Simulation summary

We ran r2SCAN ΔSCF on r2SCAN+rVV10 geometries on a surface O atom (bonded to Si, and to Al of the adsorbate; 0.3 Å below the adsorbate-free surface's top heavy atom) beside the adsorbed product of the step O-AlMe(OiPr)* + H → O-Al(OiPr)(CH2)* + H2 (earlier: AlMe2(OiPr) monomer binds at O-H and loses Me as CH4) on OH-terminated α-cristobalite SiO$_2$(101) bearing 4.9 single Si–OH groups per square nanometer (coverage 0.61 × 10¹⁴ cm⁻²) (remark: its lab check passed, but had no case like this; the product may have lower forms) and found that its oxygen 1s ionisation energy referred to the adsorbate-free surface's vacuum level after calibration against a single measured line is 536.78 eV, its O 1s core-level shift with respect to the substrate line is -1.19 eV, its O 1s XPS shift due to initial-state effects, measured from the substrate's own peak is -1.10 eV and its final-state component of the O 1s CLS (referenced to the substrate line) is -0.09 eV. When an O atom (bonded to Mo) of intact adsorbed MoO2Cl2 on fluorinated (001)-oriented m-HfO$_2$ slab with 7.6 bridge-bonded F atoms per nm² (coverage 0.95 × 10¹⁴ cm⁻²) is calculated with HSE06 ΔSCF on r2SCAN+rVV10 geometries (remark: its lab check passed, but had no case like this; one of several forms of this termination; the surface is metastable, as it has a lower form; partly dissociated, with a bond stretched by over 18%), the oxygen 1s ionisation energy referred to the adsorbate-free surface's vacuum level after calibration against a single measured line is 537.53 eV and the O 1s core-level shift with respect to the substrate line is 1.05 eV. When a surface O atom (bonded to H and Al, and to Mo of the adsorbate; 0.5 Å below the adsorbate-free surface's top heavy atom) beside reacted Mo(NMe2)4 (turned into C8H25MoN4 (with H from the slab, on O)) on amorphous Al2O3 with 7.2 OH per nm² (coverage 0.90 per nm²) is calculated with HSE06 ΔSCF on r2SCAN+rVV10 geometries (remark: its lab check passed, but had no case like this; one small patch, and a learned potential made the glass; the surface is metastable, as it has a lower form; other products may be lower), the oxygen 1s ionisation energy referred to the adsorbate-free surface's vacuum level after calibration against a single measured line is 536.86 eV and the O 1s core-level shift with respect to the substrate line is 0.87 eV.